Simulation summary

| Compound | Symmetry | Case | Theory | Result |
|---|---|---|---|---|
| CuAu-type IrNb | - | W_Nb defect, W doping level: 6.25% | OFR2 | density of states within about 0.4 eV of the Fermi level 0.797 states/eV per atom |
| Hf2Ir9Nb | P-3m1 | - | revTPSS | density of states within about 0.4 eV of the Fermi level 0.575 states/eV per atom |
| CoNi4Si10 | C2/m | neutral Co_Si defect (site 1 of 5), 45-atom host supercell | PBEsol | density of states within about 0.4 eV of the Fermi level 0.281 states/eV per atom |
| Mn8NbRu3 | P3m1 | - | vdW-DF2 | density of states within about 0.4 eV of the Fermi level 1.181 states/eV per atom |
| C6MoSi2Ta3 | P3m1 | B_C defect (site 5 of 6), 1-in-24 replacement | r2SCAN | density of states within about 0.4 eV of the Fermi level 0.363 states/eV per atom |
| ordered Ta0.25Nb0.75Mo | Pmmm | Pb_Mo defect (next to 4 Nb and 4 Ta), 1-in-16 replacement | r2SCAN+SOC | density of states within about 0.4 eV of the Fermi level 0.663 states/eV per atom |
| Co3IrNi2Rh2 | C2/m | - | r2SCAN | density of states within about 0.4 eV of the Fermi level 0.995 states/eV per atom; spin polarisation near the Fermi level -39.49 %; largest spin moment on one atom 2.112 μB; energy of mixing from IrRh2Ni5 and IrRh2Co5 in the I4/mmm structure -3.374 meV/atom |
| NiRuScZn | F-43m | Hf_Sc defect, 1-in-8 replacement | PBEsol | density of states within about 0.4 eV of the Fermi level 0.657 states/eV per atom |
| AsBi3Se2 | C2/c | - | PBEsol | density of states within about 0.4 eV of the Fermi level 0.521 states/eV per atom |
| Al2Co3Ga | P4/mmm | - | WC | density of states within about 0.4 eV of the Fermi level 0.551 states/eV per atom |
| C15 Cr2Ta | - | Mg_Ta defect, 1-in-8 replacement | MS1 | density of states within about 0.4 eV of the Fermi level 0.722 states/eV per atom |
| Mn2Ni3Si | P63/mmc | Cu substituting for Si, 1 in 6 | r2SCAN | density of states within about 0.4 eV of the Fermi level 0.500 states/eV per atom; spin polarisation near the Fermi level -16.94 %; net spin moment of the cell 52.97 μB; largest spin moment on one atom 3.975 μB |
| CrGaRh6 | P4/mmm | neutral Ga_Cr defect, 32-atom host supercell | r2SCAN | density of states within about 0.4 eV of the Fermi level 0.937 states/eV per atom; spin polarisation near the Fermi level 15.59 %; net spin moment of the cell 3.588 μB; largest spin moment on one atom 2.392 μB |
| CaCuSb | P6_3/mmc | neutral V_Sb defect, 24-atom host supercell | HSE06 | density of states within about 0.4 eV of the Fermi level 0.147 states/eV per atom |
| Ag3Ba4Pd | Pmm2 | In_Pd defect, 1-in-4 replacement | r2SCAN | density of states within about 0.4 eV of the Fermi level 0.691 states/eV per atom |
| Nb2Ni3Rh3 | Pmmm | - | r2SCAN+rVV10 | density of states within about 0.4 eV of the Fermi level 0.596 states/eV per atom |
| RuSi2V5 | P-4m2 | - | HISS | density of states within about 0.4 eV of the Fermi level 0.353 states/eV per atom |
| Mo5NbTi2 | I4/mmm | Ta_Nb defect, 1-in-4 replacement | mBEEF | density of states within about 0.4 eV of the Fermi level 0.956 states/eV per atom |
| AuHf4N2Sn | P-6m2 | - | HSE06 | density of states within about 0.4 eV of the Fermi level 0.282 states/eV per atom |
| C2MnY | P6_3/mmc | Cl_C defect, 1-in-16 replacement | SCAN+rVV10 | density of states within about 0.4 eV of the Fermi level 0.319 states/eV per atom; spin polarisation near the Fermi level 16.09 %; net spin moment of the cell 21.62 μB; largest spin moment on one atom 3.095 μB |
| FeMnNiPt | Imm2 | - | OFR2 | density of states within about 0.4 eV of the Fermi level 1.128 states/eV per atom; largest spin moment on one atom 3.101 μB |
| C2SiTaTi2 | P-3m1 | neutral C_i defect, 48-atom host supercell | HSE06 | density of states within about 0.4 eV of the Fermi level 0.214 states/eV per atom |
| Ba4SrCa3 | P4/mmm | - | r2SCAN+D3(BJ) | density of states within about 0.4 eV of the Fermi level 1.512 states/eV per atom |
| Au2InSb | Pm | Cd_In defect, 1-in-8 replacement | PBEsol | density of states within about 0.4 eV of the Fermi level 0.380 states/eV per atom |
| RuTa15 | Pm-3m | neutral V_Ta defect (site 3 of 4), 32-atom host supercell | PBEsol | density of states within about 0.4 eV of the Fermi level 1.113 states/eV per atom |
| TiNbAl4 | Pm | - | SCAN | density of states within about 0.4 eV of the Fermi level 0.408 states/eV per atom |
| PdRu3Ti8 | P4/mmm | neutral Ti_Ru defect (site 1 of 2), 48-atom host supercell | r2SCAN | density of states within about 0.4 eV of the Fermi level 0.928 states/eV per atom |
| Ge3Ti4V | I4/mcm | - | PBEsol | density of states within about 0.4 eV of the Fermi level 0.876 states/eV per atom |
| GaPTa4 | P4/mcc | Al_Ga defect, 1-in-4 replacement | PBEsol | density of states within about 0.4 eV of the Fermi level 0.542 states/eV per atom |
| AlV2 | I4/mmm | - | PBEsol | density of states within about 0.4 eV of the Fermi level 1.012 states/eV per atom |
| CoGeLa | P4/nmm | neutral V_Ge defect, 24-atom host supercell | OFR2 | density of states within about 0.4 eV of the Fermi level 0.871 states/eV per atom; spin polarisation near the Fermi level 6.82 %; net spin moment of the cell 1.568 μB; largest spin moment on one atom 0.436 μB |
| BiCu3Se4 | Pmn2_1 | Zn_Cu defect (site 1 of 2), 1-in-12 replacement | HSE06 | density of states within about 0.4 eV of the Fermi level 0.338 states/eV per atom |